Computed values

diamond cubic Si [Fd-3m], Ge on Si's site next to interstitial Si, charge -1, spin 1/2, about Cs symmetry, nucleus: Ge with 4 Si at 2.34 to 2.53 Å, part of the defect and with the most spin by HSE06 (remark: probably depends on the cell's size; sensitive to the k-mesh) => net spin on the atom (in its Voronoi cell) 0.131 electrons, net s spin on the atom (in its PAW sphere) 0.002 electrons, net p spin on the atom (in its PAW sphere) 0.070 electrons